1. Li2O6SbV (space group #148), at the lattice parameters of Li2SbNbO6: PBE calculated minimum direct band gap 1.804 eV
2. Co5PtTi4 (space group #123), biaxially strained by +3% in the (001) plane, cell otherwise fixed: PBE ⟨dNN⟩ 2.549 Å, shortest bond length from Pt to its first coordination sphere 2.704 Å, longest Pt bond length in the first coordination shell 3.117 Å
3. Cl5Cs2ISn (space group #107), ε_biax = -1.5% in the (100) plane: PBE conduction-band effective mass 0.54 m_0
4. HfN2Nb (space group #187), ε_biax = +1% in the (0001) plane: PBE electronic density of states near the Fermi level (within about 0.2 eV) 0.385 states/eV per atom, average electron speed at the Fermi level 4.342 10⁵ m/s, E(ε) − E(0) 4.253 meV atom⁻¹, average in-plane stress (σxx + σyy)/2 (tensile > 0) 5.958 GPa